Calculated properties

Crystal, System, Functional, Remark, Nearest-neighbour Si_ads–Ni_surf distance [Å], Nearest-neighbour H_ads–Ni_surf distance [Å], C–N bond length in the adsorbate [Å], N–Si bond length in the adsorbate [Å], max. Si-H bond length (adsorbate) [Å]
SiH3N(CH3)2 adsorbed on Ni-terminated δ-Ni2Si(100) (axes b < a < c) precovered with 22.9 Ni per nm², periodic surface cell of 1.05 square nanometres, rev-vdW-DF2, a pose with a barely broken bond is lower; an adsorbed state may be short-lived; it may split as it lands, 2.31, 1.51, 1.45, 1.77, 1.82